First-principles data

crystal; space group; system; theory; remark; result
monoclinic (P21/c) HfO2 with Nd on 6.25% of the cation sites and compensating vacancies on 1.56% of the O sites; -; clamped to the polar phase's (001) plane at 0% biaxial strain, in its own lowest orientation, one quasi-random Hf30Nd2O63 cell; r2SCAN+rVV10; -; "density 10.004 g/cm³; effective polar phonon frequency 336 cm-1"
solid La(C12H19N2)3 (C12H19N2 has SMILES CC(C)N=C(C#CC1CC1)[N-]C(C)C); -; hypothetical molecular crystal isostructural with the Ho analogue, space group P-1, 2 f.u. per primitive cell, ordered approximation to a disordered crystal; rev-vdW-DF2; -; density 1.245 g/cm³
ScAl3; Pm-3m; Pd randomly substituted for Al, 16% of Al sites, equivalent to 12.0 per 100 total lattice sites; PBEsol; -; "density 4.08 g/cm³; volume change from the perfect crystal with as many sites (uncertain by 0.5 points or more) -1.5 %"
solid Lu(C9H19N2)(C5Me5)2 (C9H19N2 has SMILES CCC(=NC(C)C)[N-]C(C)C); -; hypothetical molecular crystal built by substitution into the Y analogue's structure, P21/c, 4 f.u. per primitive cell; rev-vdW-DF2; -; "density 1.462 g/cm³; lattice constant along the unique axis 25.652 Å"
Rh; Fm-3m; As randomly substituted for Rh, N_defects/N_sites = 12.0/100; PBEsol; -; "density 12.1 g/cm³; volume change from the perfect crystal with as many sites (uncertain by 0.5 points or more) 1.5 %"
solid Al(C8H7F3NO2)3 (C8H7F3NO2 has SMILES Cc1nc(C=C([O-])C(F)(F)F)oc1C); -; molecular crystal, space group Pbca, Z = 8; rev-vdW-DF2; -; "density 1.581 g/cm³; shortest lattice constant 16.860 Å; middle lattice constant 17.547 Å; longest lattice constant 18.328 Å"
solid Ta2(C3H9NSi)2(NMe2)6 (C3H9NSi has SMILES C[Si](C)(C)[N-2]); -; molecular crystal, space group P-1, 6 formula units per primitive cell; rev-vdW-DF2; -; density 1.721 g/cm³
solid In2(C12H26N2O2)2(Me)2 (C12H26N2O2 has SMILES CN(C)CCN(CC(C)(C)[O-])CC(C)(C)[O-]); -; hypothetical molecular crystal built by substitution into the Al analogue's structure, P21/c, 2 f.u. per primitive cell; rev-vdW-DF2; -; "density 1.473 g/cm³; lattice constant along the unique axis 15.493 Å"
Cu; Fm-3m; randomly placed Rh atoms on Cu sites, 2.9 per 100 lattice sites; PBEsol; -; "density 9.45 g/cm³; volume change from the perfect crystal with as many sites (uncertain by 0.5 points or more) 0.9 %"
polar Pca2₁ phase of Hf0.25Zr0.75O2 with 3.12 cat.% Mg and compensating vacancies on 1.56% of O sites; -; 0 GPa, Zr24Hf7MgO63 quasirandom supercell, single configuration; r2SCAN+rVV10; -; "density 6.883 g/cm³; effective polar phonon frequency 304 cm-1"
amorphous Rh35Ti65; -; melt-quenched; PBEsol; a learned potential made the glass; density 7.19 g/cm³
neodymium-doped tetragonal ZrO2 (space group P42/nmc) with Nd on 6.25% of its cation sites and compensating vacancies on 1.56% of its O sites; -; epitaxial constraint: polar phase (001), biaxial strain -2%, orientation of lowest energy for this phase, 1 SQS, Zr30Nd2O63; r2SCAN+rVV10; -; "density 6.209 g/cm³; effective polar phonon frequency 235 cm-1"
solid Fe2(acac)3(hfac)2; -; molecular crystal, space group P-1, 2 formula units per primitive cell, an ordered model of a disordered crystal; rev-vdW-DF2; -; density 1.710 g/cm³
AlNi; Pm-3m; Ti randomly substituted for Al, 12% of Al sites, equivalent to 6.1 per 100 total lattice sites; PBEsol; -; "density 6.16 g/cm³; volume change from the perfect crystal with as many sites (uncertain by 0.5 points or more) 1.9 %"
Ru; P63/mmc; randomly placed Cl atoms on Ru sites, 3.1 per 100 lattice sites; PBEsol; -; "density 12.3 g/cm³; volume change from the perfect crystal with as many sites (uncertain by 0.5 points or more) 0.8 %"
solid La(bipy)(hfac)3; -; hypothetical molecular crystal isostructural with the Tb analogue, space group P-1, 4 f.u. per primitive cell, ordered approximation to a disordered crystal; rev-vdW-DF2; -; density 2.015 g/cm³